DFT results

At the rev-vdW-DF2 level, the reaction chd* → cyclo[CH2CHCHCHCHCH]* + H* on Ir(111) precovered with 2.5 Me-amd per nm² (1.61 nm² cell, Me-amd: N,N'-dimethylacetamidinate, chd: 1,3-cyclohexadiene) (remark: this method missed its lab check on clean surfaces' barriers) shows a transition-state energy relative to the adsorbed reactant of 0.73 eV.
At the rev-vdW-DF2 level, the elementary step CH3OH* ⟶ CH3O* + H* on a Rh(211) surface precovered with hexafluoroacetylacetonate at 1.7 nm⁻² (1.78 nm² cell, hfac: hexafluoroacetylacetonate) (remark: this method missed its lab check on clean surfaces' barriers; the layer has a lower arrangement that the search missed; the search may have missed a lower arrangement of the layer) shows a transition-state energy relative to the adsorbed reactant of 1.03 eV and an activation energy of the reverse reaction from the separately adsorbed products of 1.17 eV.
At the r2SCAN+rVV10//rev-vdW-DF2 level, decomposition of adsorbed Ru(CH3)(CO)2 to adsorbed Ru(CO)2 and adsorbed CH3 on the Ru(0001) surface (remark: the same calculation in rev-vdW-DF2 missed its lab check; a ligand is bound by another atom than usual) shows a transition-state energy relative to the adsorbed reactant of 0.28 eV.